ScGaO2 [R3m]
functional: HSE06+D3
calculated minimum vertical gap between the valence and conduction bands: 2.14 eV
mass density: 4.47 g/cc

ZrMoRu2As2 [P21/m]
functional: DFT-PBEsol
magnetization M: 0.0 μ_B/atom